aqueous cleavage of the Si-O bond of Si(CH3)2-O in the ring Si(CH3)2O(SiH2O)3 (a cluster model of a low-k organosilicate) by acid hydrolysis with H3O⁺, with 3 extra explicit water molecules and 1 M etchant, via an associative route by r2SCAN-D4/SMD//B3LYP-D4 (remark: this method missed its lab check; in ωB97M-V/SMD it lies below a neighboring minimum, so is no barrier from that side; probably too high, as the hydronium must stay beside the bond) -> Gibbs free energy of TS2 (Si–O bond cleavage with H transfer) relative to the separated reactants at 25 °C 103.4 kJ mol⁻¹
the aqueous cleavage of the Si-Si bond of SiH3-SiH3 (a cluster model of silicon) by F⁻, 4 further explicit waters, etchant at 1 mol/L, associative path by r2SCAN-D4/SMD//B3LYP-D4 (remark: this method missed its lab check; no saddle was found, so a constrained structure stands in for it) -> Gibbs free energy of TS2 (Si–Si bond cleavage) relative to the separated reactants at 25 °C 87.3 kJ mol⁻¹, relative Gibbs energy of the third transition state (Si-O bond formation, 25 °C, separated reactants = 0) 89.7 kJ mol⁻¹
silicon cluster Si(SiH3)F2-H: Si-H cleavage by acid hydrolysis with aqueous H3O⁺, with 3 extra explicit water molecules and 1 M etchant, via an associative route by LC-ωPBE-D3(BJ)/SMD//B3LYP-D4 (remark: this method missed its lab check; in ωB97M-V/SMD it lies below a neighboring minimum, so is no barrier from that side; probably too high, as the hydronium must stay beside the bond) -> TS2 free energy referenced to the free reactants (H-transfer step, T = 25 °C) 62.8 kJ mol⁻¹
aqueous-phase hydrolysis of the In-As linkage by water in the In(OH)2(H2O)-AsH2 cluster representing InAs, no extra explicit waters, [etchant] = 1 mol/L, by hydrolysis by PBE0-D3(BJ)/SMD//B3LYP-D4 (remark: this method missed its lab check; in ωB97M-V/SMD it lies below a neighboring minimum, so is no barrier from that side; includes the metal's uptake of water; the metal may hold too few waters) -> relative free energy of TS2 at 25 °C (In-As cleavage, separated reactants taken as zero) 73.9 kJ mol⁻¹
the aqueous cleavage of the Ge-Ge bond of GeH(GeH3)(OH)-GeH3 (a cluster model of germanium) by F⁻ with NH4⁺, 3 further explicit waters, etchant at 1 mol/L, its parts already together, direct path with no adduct by LC-ωPBE-D3(BJ)/SMD//B3LYP-D4 (remark: this method missed its lab check; no saddle was found, so a constrained structure stands in for it) -> ΔG_TS2 relative to the free reactants (Ge-O bond forming, T = 25 °C) 135.0 kJ mol⁻¹
aqueous Al–N oxidation reaction between H2O2 and the AlCl2(H2O)–NH2 molecular cluster model of AlN, 3 more waters included explicitly, 1 mol dm⁻³ etchant, oxidation proceeds stepwise by ωB97M-V/SMD//B3LYP-D4 (remark: this method missed its lab check; probably too high, as this functional overestimates saddles with a long O-O bond; includes the metal's uptake of water; the metal may hold too few waters) -> relative free energy of TS2 with respect to the isolated reactants (N-O formation, Al-N and O-O bond cleavage, transfer of 2 H, at 25 °C) 159.4 kJ mol⁻¹
the aqueous cleavage of the Ti-O bond of TiF3-OSi(OH)3 (a cluster model of a silicate of Ti) by HF, 3 further explicit waters, etchant at 1 mol/L, a path on which the metal first binds the new group by ωB97M-V/SMD//B3LYP-D4 (remark: this method missed its lab check; in ωB97M-V/SMD it lies below a neighboring minimum, so is no barrier from that side; includes the metal's uptake of water; the metal may hold too few waters; forms with a further bridge, which can be much lower, were left out) -> TS2 free energy referenced to the free reactants (H-transfer step, T = 25 °C) -42.8 kJ mol⁻¹
aqueous-phase hydrolysis of the Ge-Si linkage by water in the GeH2(SiH3)-SiH3 cluster representing SiGe, +4 explicit H2O, pure H2O, direct, no adduct by r2SCAN-D4/SMD//B3LYP-D4 (remark: this method missed its lab check; in ωB97M-V/SMD it lies below a neighboring minimum, so is no barrier from that side) -> Gibbs free energy of TS2 (Ge–O bond cleavage with H transfer) relative to the separated reactants at 25 °C 172.1 kJ mol⁻¹
the aqueous cleavage of the B-O bond of B(OH)F-OSi(OH)3 (a cluster model of borosilicate glass) by HF with HCl, 3 further explicit waters, etchant at 1 mol/L, its parts already together, associative path by r2SCAN-D4/SMD//B3LYP-D4 (remark: this method missed its lab check; in ωB97M-V/SMD it lies below a neighboring minimum, so is no barrier from that side) -> TS2 free energy referenced to the free reactants (H-transfer step, T = 25 °C) -8.8 kJ mol⁻¹
aqueous Si-N scission with H2F3⁻ as the etching species (Si(CH2SiH3)(OH)2-NHSiH3 cluster for SiCN), with 3 extra explicit water molecules and 1 M etchant, via an associative route by ωB97M-V/C-PCM//B3LYP-D4 (remark: this method missed its lab check; in ωB97M-V/SMD it lies below a neighboring minimum, so is no barrier from that side) -> relative free energy of TS2 at 25 °C (Si-N cleavage, separated reactants taken as zero) 10.3 kJ mol⁻¹
attack by H2O2, with retention of its O–O bond, that ruptures the In–O bond of an InCl2(H2O)-OIn(OH)2(H2O) cluster representing In2O3 in aqueous medium, 3 additional explicit water molecules, 1 M etchant, pathway in which the metal first binds the incoming group by LC-ωPBE-D3(BJ)/SMD//B3LYP-D4 (remark: this method missed its lab check; in ωB97M-V/SMD it lies below a neighboring minimum, so is no barrier from that side; includes the metal's uptake of water; the metal may hold too few waters; forms with a further bridge, which can be much lower, were left out) -> TS2 free energy referenced to the free reactants (H-transfer step, T = 25 °C) -41.4 kJ mol⁻¹
the aqueous cleavage of the Ti-N bond of TiF3-NHTi(OH)3 (a cluster model of the oxidised surface of a nitride of Ti) by F⁻, 3 further explicit waters, etchant at 1 mol/L, a path on which the metal first binds the new group by ωB97M-V/SMD//B3LYP-D4 (remark: this method missed its lab check; no saddle was found, so a constrained structure stands in for it; includes the metal's uptake of water; the metal may hold too few waters; forms with a further bridge, which can be much lower, were left out) -> relative free energy of TS2 at 25 °C (Ti-N cleavage, separated reactants taken as zero) -73.3 kJ mol⁻¹